Computed values

## Zr<sub>2</sub>PtGe, (010) slab, ca. 8 Å thick, in the ordered crystal's own setting, outermost Pt sites occupied by Pd
DFT (PBEsol) results
N(E) within ~0.2 eV of E<sub>F</sub>: 0.825 states/eV per atom

## TiTa<sub>2</sub>NbMo<sub>4</sub> (R-3m, rhombohedral), (11-20) facet, t<sub>film</sub> = 6.8 Å
HSE12 results
N(E) within ~0.2 eV of E<sub>F</sub>: 0.715 states/eV per atom

## CoNiCuAl<sub>3</sub> (P4mm, tetragonal), (110) facet, t<sub>film</sub> = 6.1 Å
DFT-LDA results
N(E) within ~0.2 eV of E<sub>F</sub>: 0.598 states/eV per atom
spin polarisation in the vicinity of the Fermi level: -14.68 %

## Ag2CuSnSe4 (100) (I-4), 14.7-Å-thick slab
HSE06 hybrid DFT results
N(E) within ~0.2 eV of E<sub>F</sub>: 0.363 states/eV per atom

## AsP (R-3m, rhombohedral), freestanding sheet, 3L
PBEsol+D3 results
N(E) within ~0.2 eV of E<sub>F</sub>: 0.127 states/eV per atom

## Sc<sub>2</sub>Al<sub>3</sub>Ge<sub>2</sub> (C2/m, monoclinic)
HSE06 hybrid DFT results
N(E) within ~0.2 eV of E<sub>F</sub>: 0.269 states/eV per atom

## TiNb7 (I4/mmm), (100) surface, 6.9 Å film
r2SCAN+SOC results
N(E) within ~0.2 eV of E<sub>F</sub>: 1.349 states/eV per atom

## BaSr<sub>2</sub>Pd (Cmcm, orthorhombic), (001) facet, t<sub>film</sub> = 10.4 Å
HSE12s results
N(E) within ~0.2 eV of E<sub>F</sub>: 0.776 states/eV per atom

## CrGa<sub>2</sub>Sb<sub>2</sub> (Ibam, orthorhombic), (010) facet, t<sub>film</sub> = 17.5 Å
DFT (PBEsol) results
N(E) within ~0.2 eV of E<sub>F</sub>: 0.176 states/eV per atom
spin polarisation in the vicinity of the Fermi level: 27.98 %
maximum local spin moment: 1.984 Bohr magnetons

## MnFeGe (Pmmn), (010) surface, 5.7 Å film
DFT-LDA results
N(E) within ~0.2 eV of E<sub>F</sub>: 1.148 states/eV per atom
spin polarisation in the vicinity of the Fermi level: -44.22 %
maximum local spin moment: 3.426 Bohr magnetons

## Rh5Zn (P4/mmm), (101) surface, 5.2 Å film
DFT-LDA results
N(E) within ~0.2 eV of E<sub>F</sub>: 1.665 states/eV per atom

## ZrPd<sub>2</sub>In (P4/mmm, tetragonal)
DFT-LDA results
N(E) within ~0.2 eV of E<sub>F</sub>: 0.621 states/eV per atom
mean magnitude of the group velocity on the Fermi surface: 3.654 10⁵ m/s